Simulation summary

Formula, Space group, Functional, N(E) within ~0.2 eV of E_F [states/eV per atom], Hill-averaged shear modulus G_H [GPa], Aggregate Young's modulus Y (VRH) [GPa], Elastic stiffness c11 [GPa], Elastic stiffness c12 [GPa], Elastic stiffness c13 [GPa]
Ta2VCN2, "P3m1, #156", PBEsol, 0.487, 215.8, 532.0, 604.1, 202.2, 138.3